Computed values

[DFT-r2SCAN] tetragonal IrMn₄Zr₅ (P4/mmm, tetragonal): relative change in magnetic moment per unit volumetric strain, (dM/M)/(dV/V) = 0.84, bulk modulus (K) = 97.1 GPa
[DFT-HSE06] orthorhombic HoCl₂F (Immm, orthorhombic) (remark: 4f levels left out): theoretical min. direct gap = 5.96 eV
[r²SCAN+rVV10] orthorhombic PtCsS₂ (Cmcm, orthorhombic): closest Pt–S contact distance = 2.30 Å, closest Cs–S contact distance = 3.50 Å
[DFT-r2SCAN] monoclinic Sr₂B₅O₁₀H (P2₁/c, monoclinic): r²SCAN bandgap excluding SOC = 5.42 eV
[DFT-r2SCAN] monoclinic Cu₅Ni₄Co (C2/m, monoclinic): μ_0M_s = 0.40 T, spin polarization of the density of states at the Fermi level = -54 %
[DFT-r2SCAN] NbZn7 (Fm-3m): N(E_F) = 0.25 per eV per atom
[r²SCAN+rVV10] monoclinic Hf₂KTe₄ (C2/m, monoclinic): imaginary dielectric function ε_2 (interband only) at 0.5 eV = 0.56, imaginary dielectric function ε_2 (interband only) at 0.75 eV = 0.18, imaginary dielectric function ε_2 (interband only) at 1 eV = 1.0, imaginary dielectric function ε_2 (interband only) at 1.25 eV = 5.6, imaginary dielectric function ε_2 (interband only) at 1.5 eV = 7.6, imaginary dielectric function ε_2 (interband only) at 2 eV = 4.4
[DFT-r2SCAN] tetragonal BiCeOSe₂ (P4/nmm, tetragonal): N(E_F) including spin-orbit coupling = 0.65 per eV per atom